formula, symmetry, case, functional, remark, a_iso(⁹¹Zr) [MHz]
monoclinic zirconium dioxide, P2_1/c, "defect pair of C incorporated on the O sublattice and an O vacancy, charge +1, spin 1/2, on the O site with 4 Zr at a mean 2.21 Å and the O site with 3 Zr at a mean 2.09 Å, about C1 symmetry, nucleus: Zr with 6 O at 2.07 to 2.24 Å and 1 C at 2.38 Å, 2.38 Å from the atom with the most spin", r2SCAN on HSE06 geometries, this charge is never the stable one; the isotropic part is numerically unsure by about 3 MHz; the isotropic part lacks core polarization; in a test radical the isotropic part was over 25% off the all-electron value, -50.0